First-principles data

RuIrCo (I4mm), neutral Co vacancy, 27-atom cell, from the pure elements by PBEsol => ΔEf 2.2 eV
Ga5AlP6 (Pmm2), neutral Al-on-P antisite (site 2 of 4), 24-atom cell, from the pure elements by r2SCAN+D3(BJ)-ATM (remark: doubtful) => ΔEf 3.4 eV
BaCaN4 (C2), neutral Ca interstitial, 24-atom host supercell, chemical potentials taken from the elemental phases by PBEsol => ΔEf 2.5 eV
BaPt3Cu2 (P6/mmm), neutral H interstitial defect, 36-atom host supercell, chemical potentials taken from the elemental phases by r2SCAN => ΔEf 0.1 eV
AgInHfS4 (Imma), neutral Ag-on-Hf antisite, 56-atom cell, from the pure elements by r2SCAN => ΔEf 6.7 eV
Ca3Ag4Al7 (P-1), neutral Al vacancy defect (10-fold site), 28-atom host supercell, chemical potentials taken from the elemental phases by PBEsol => ΔEf 1.4 eV
MgCdSeTe (Cc), neutral Cd vacancy defect, 32-atom host supercell, chemical potentials taken from the elemental phases by HSE06 => ΔEf 3.1 eV
Mn2Cr3AlS8 (R-3m), neutral Mn vacancy, 28-atom cell, from the pure elements by r2SCAN+rVV10 (remark: doubtful: it includes the strain energy of another functional's geometry) => ΔEf 4.0 eV
Sr8PtBi5 (I-4), neutral Sr vacancy defect (3-fold site), 28-atom host supercell, chemical potentials taken from the elemental phases by HSE06 (remark: doubtful: it includes the strain energy of another functional's geometry) => ΔEf 2.3 eV
RuRh2Pt6 (C2/m), neutral Ru vacancy defect, 36-atom host supercell, chemical potentials taken from the elemental phases by PET-OMAD-S (machine-learned potential) => ΔEf 0.8 eV
TaW4N5 (P-6m2), neutral W vacancy defect (site 2 of 2), 40-atom host supercell, chemical potentials taken from the elemental phases by HSE06 (remark: doubtful: it includes the strain energy of another functional's geometry) => ΔEf -2.9 eV
Ca2SnBi4 (I4/mmm), neutral Ca vacancy defect, 28-atom host supercell, chemical potentials taken from the elemental phases by r2SCAN+D3(BJ)+SOC (remark: doubtful: it includes the strain energy of another functional's geometry) => ΔEf 2.3 eV
HfTa3C2As2 (P3m1), neutral C vacancy defect (next to 6 Ta), 32-atom host supercell, chemical potentials taken from the elemental phases by PBEsol => ΔEf 2.2 eV
NbW2S3Te3 (Cm), neutral W vacancy defect (10-fold site), 27-atom host supercell, chemical potentials taken from the elemental phases by vdW-DF3-opt2 (remark: doubtful: it includes the strain energy of another functional's geometry) => ΔEf 3.1 eV
Ta2CrRu (Fm-3m), neutral Ru vacancy defect, 32-atom host supercell, chemical potentials taken from the elemental phases by MS-PBEl (remark: doubtful: it includes the strain energy of another functional's geometry) => ΔEf 3.3 eV
NaSrLaBr6 (P3), neutral Na interstitial, 27-atom cell, from the pure elements by PBEsol+D3 (remark: doubtful: it includes the strain energy of another functional's geometry) => ΔEf -0.1 eV
YCu3Al2 (P6/mmm), neutral Al vacancy defect, 54-atom host supercell, chemical potentials taken from the elemental phases by r2SCAN => ΔEf 1.9 eV
Sc5Ga2Sn (Fmmm), neutral Sc-on-Ga antisite, 32-atom cell, from the pure elements by MACE-MPA-0 (machine-learned potential) => ΔEf 2.5 eV
TaNbMoAl9 (Cm), neutral Nb-on-Al antisite defect (next to 8 Al, 2 Mo and 2 Ta), 36-atom host supercell, chemical potentials taken from the elemental phases by PBEsol => ΔEf 0.7 eV
Ag2MoBr6, neutral Ag-on-Mo antisite defect in a sheet, 36-atom host supercell, chemical potentials taken from the elemental phases by HSE06 (remark: doubtful: it includes the strain energy of another functional's geometry) => ΔEf 3.3 eV
Pt2CuGa (I4/mmm), neutral Ga vacancy defect, 32-atom host supercell, chemical potentials taken from the elemental phases by HSE06 (remark: doubtful: it includes the strain energy of another functional's geometry) => ΔEf 3.1 eV
In3Ga2AlN6 (P2), neutral N vacancy defect (next to 1 Al, 1 Ga and 2 In), 24-atom host supercell, chemical potentials taken from the elemental phases by HSE06 (remark: doubtful: it includes the strain energy of another functional's geometry) => ΔEf 3.0 eV
Y8IrZn2 (P-1), neutral Y-on-Zn antisite defect, 33-atom host supercell, chemical potentials taken from the elemental phases by BEEF-vdW (remark: doubtful: it includes the strain energy of another functional's geometry) => ΔEf 1.7 eV
GeSiC (P1), neutral Si-on-C antisite defect (site 4 of 4), 48-atom host supercell, chemical potentials taken from the elemental phases by r2SCAN+rVV10+SOC (remark: doubtful: it includes the strain energy of another functional's geometry) => ΔEf -0.7 eV
Ba3ScNb2O9 (P-3m1), neutral Ba vacancy defect (site 1 of 2), 30-atom host supercell, chemical potentials taken from the elemental phases by MACE-MPA-0 (machine-learned potential) => ΔEf 3.8 eV
Ga3Al3As5Sb (Pm), neutral Al vacancy defect (site 2 of 3), 24-atom host supercell, chemical potentials taken from the elemental phases by LDA (remark: doubtful: it includes the strain energy of another functional's geometry) => ΔEf 2.7 eV
Pd12AgSn3 (P4/mmm), neutral Pd vacancy defect (site 5 of 5), 32-atom host supercell, chemical potentials taken from the elemental phases by HSE06 (remark: doubtful: it includes the strain energy of another functional's geometry) => ΔEf 1.2 eV
Nb2CuSn (P4/mmm), neutral Cu vacancy defect, 32-atom host supercell, chemical potentials taken from the elemental phases by r2SCAN+SOC (remark: doubtful: it includes the strain energy of another functional's geometry) => ΔEf 1.7 eV
Cs2SrMnBr6 (P-3m1), neutral Br vacancy defect, 30-atom host supercell, chemical potentials taken from the elemental phases by MACE-MPA-0 (machine-learned potential) => ΔEf 2.6 eV
SrYPb6 (Fm-3m), neutral Sr-on-Pb antisite defect, 32-atom host supercell, chemical potentials taken from the elemental phases by HSE06 (remark: doubtful: it includes the strain energy of another functional's geometry) => ΔEf -0.2 eV
LaPtSb (P63mc), neutral La interstitial, 24-atom host supercell, chemical potentials taken from the elemental phases by PBEsol => ΔEf 2.2 eV
CsNaSe (P4/nmm), neutral Na vacancy, 24-atom cell, from the pure elements by r2SCAN => ΔEf 2.9 eV